Computed values

| Crystal | Space group | Method | Remark | Result |
|---|---|---|---|---|
| triclinic CoMg₅Cu₃O₉ | #2 | HSE06 hybrid DFT | - | formation enthalpy -1.92 eV atom⁻¹ |
| orthorhombic AuPr₁₈Cs₁₇S₃₆ | #38 | HSEsol | 4f moments left out | net magnetic moment μ 0.00 Bohr magnetons per atom |
| triclinic BeZn₇TeSe₇ | #1 | the study of doping limits (r²SCAN, against HSE06's band edges) | - | n-type doping limit below the CBM 0.15 eV; E_pin(p-type) − E_VBM -0.33 eV |
| ScAu2 | I4/mmm | r2SCAN meta-GGA | - | ρ_calc 13.27 g/cm^3; E_coh 4.50 eV atom⁻¹; DOS(E_F) 0.34 per eV per atom |
| Ba3CaO4 | Amm2 | HSE06 hybrid DFT | - | computed band gap E_g 3.75 eV |
| tetragonal Cu₁₆Zn₈Ge₇RuS₃₂ | #81 | r²SCANh | - | formation enthalpy -0.59 eV atom⁻¹ |
| AgCr2As2S4 | R-3m | r2SCAN meta-GGA | the magnetic order is undecided | maximum atomic magnetic moment μ_max 2.71 μ_B; magnetic polarization J 0.36 T; abs(P(E_F)) 74 %; E(lowest non-FM order) − E(FM) 0.0 meV per magnetic atom |
| tetragonal BeZnTe₂ | #115 | HSE06 hybrid DFT | - | net magnetic moment μ 0.00 Bohr magnetons per atom |
| Zr6Os4Tl3 | I4/mmm | r2SCAN meta-GGA | - | V/N 20.1 Å³ per atom |
| orthorhombic Ag₂RaSiS₄ | #40 | HSE06 hybrid DFT | - | V/N 24.1 Å³ per atom |
| tetragonal Ni₁₁Ta₄₉Si₁₂ | #89 | r2SCAN meta-GGA | - | formation enthalpy -0.45 eV atom⁻¹ |
| orthorhombic ScAsO₃ | #62 | HSE06 hybrid DFT | - | computed E_g^dir 3.76 eV; computed band gap including spin-orbit coupling 3.27 eV |